DFT results

double perovskite Sr<sub>2</sub>YOsO<sub>6</sub> / DFT (r2SCAN) / field gradient Vzz (Os) 1.13 ×10²¹ V/m² / field gradient's asymmetry (Os) 0.82 / quadrupole coupling size (Os) 23.5 MHz / highest NQR line (Os) 13.0 MHz
AuTaTe<sub>5</sub> (Cmcm, No. 63) / r2SCAN+rVV10 / field gradient Vzz (Au) 8.76 ×10²¹ V/m² / field gradient's asymmetry (Au) 0.50 / quadrupole coupling size (Au) 116 MHz / highest NQR line (Au) 60.3 MHz
Zr<sub>5</sub>B<sub>6</sub> (Cmmm, No. 65) / DFT (r2SCAN) / states at Fermi level 0.43 per eV per atom / unenhanced Sommerfeld coefficient 11.2 mJ/(mol K²)
Sc<sub>2</sub>Mg<sub>2</sub>AuCd<sub>3</sub> (P-4m2, No. 115), 197Au Mössbauer effect / DFT (r2SCAN) / quadrupole splitting (Au) -0.08 mm/s
MgPd<sub>2</sub>PtO<sub>6</sub> (Cmmm, No. 65), antisite Pt on the Mg sublattice / r2SCAN with HSE06 band edges / transition level below conduction band (+1/0) 0.04 eV
BaRhZn (P4/nmm, No. 129) / DFT (r2SCAN) / volume 29.3 Å³/atom
NiTi<sub>3</sub>Sb<sub>2</sub>(PO<sub>4</sub>)<sub>6</sub> (R3, No. 146) / r2SCAN+U shifted to the HSE06 gap / direct absorption at 589 nm 5.0 per μm
Ti<sub>3</sub>Co<sub>4</sub>Sn (P4/mmm, No. 123) / r2SCAN with spin–orbit coupling / magnetic anisotropy constant 0.040 MJ/m³ / magnetic anisotropy energy 0.0069 meV per magnetic atom / magnetic anisotropy field 0.24 T / magnetic hardness parameter 0.53 / bound on the energy product 36 kJ/m³